First-principles data

WC predicts that RbVS2 [R-3m] (remark: doubtful: it includes the strain energy of another functional's geometry) has a formation energy of -1.0 eV/atom.

GGA-PBEsol gives In3B2PAs4 [Imm2] a formation energy of 0.2 eV/atom.

r²SCAN gives PtCoAl [C2/m] (remark: doubtful) a formation energy of -0.6 eV/atom.

SG4 predicts that Cd4SSe2Te [P4/mmm] has a formation energy of -0.4 eV/atom.